- α-cristobalite SiO2(101) with a single-silanol surface concentration of 4.9 × 10¹⁴ cm⁻², reaction O-Ta(NMe2)4* + H2S → O-Ta(NMe2)3(SH)* + HNMe2 (co-reactant's ligand exchange; following O-H* + Ta(NMe2)5 → O-Ta(NMe2)4* + HNMe2; the grafted Ta is bonded to one O of the surface), slab area 1.63 nm² per cell: transition-state theory on rev-vdW-DF2//r2SCAN+rVV10 (remark: r2SCAN+rVV10 missed its lab check on barriers; a lower path may exist) log10 of the rate constant of crossing the barrier in s⁻¹ (from the adsorbed state, 400 °C) 10.8